Simulation summary

rhombohedral Ra3(AsO4)2 (space group R-3m, No. 166) / DFT (r2SCAN) / high-frequency relative permittivity 3.28 / frequency of the lowest Γ-point optical mode 47 1/cm / maximum zone-center phonon frequency with LO-TO splitting 876 1/cm
Ti2TaC2N (space group P63/mmc) / DFT (r2SCAN) / density 8.51 g cm⁻³ / energy relative to competing phases 18 meV per atom / cohesive energy Ec 7.46 eV per atom / DOS(EF) 0.14 per eV per atom
orthorhombic Fe3Ir2Ga (space group Immm, No. 71) / DFT (r2SCAN) / max. atomic moment 3.14 μB / μ0M 1.43 T / absolute spin polarisation at the Fermi level 34 % / magnetic energy difference ΔE = E_other − EFM (lowest-energy other order) 27 meV per magnetic atom
Hf3O (space group R-3c) / DFT (r2SCAN) / density 13.36 g cm⁻³ / energy relative to competing phases 6 meV per atom / cohesive energy Ec 6.94 eV per atom / DOS(EF) 0.25 per eV per atom
orthorhombic Mg5Zn4O9 (space group Cmc21, No. 36) / DFT (r2SCAN) / density 4.12 g cm⁻³ / energy relative to competing phases 59 meV per atom / cohesive energy Ec 4.54 eV per atom
BaO3 (space group P-421m) / r2SCAN+rVV10 / net magnetic moment μ 0.00 μB per atom
BaHfP2 (space group R-3m) / hybrid DFT (HSE06) / density 6.40 g cm⁻³ / energy relative to competing phases 28 meV per atom
FeSi (space group C2/m), (510) surface / DFT (r2SCAN) / surface energy γ 1.85 J m⁻²
orthorhombic Hg5Ga6O14 (space group Cmc21, No. 36) / hybrid DFT (HSE06) / calculated band gap 1.54 eV
ScAu3 (space group I4/mmm) / DFT (r2SCAN) / enthalpy of formation -0.64 eV per atom
CsKAl6O4N4 (space group I-42d), (110) surface / r2SCAN+rVV10 / work function φ 2.41 eV
monoclinic W2As3 (space group C2/m, No. 12) / DFT (r2SCAN) / enthalpy of formation -0.10 eV per atom